DFT results

Compound; Space group; Method; Calculated band gap [eV]
Fe2Ba2OSe2F2; I4/mmm; HSE06 hybrid DFT; 3.09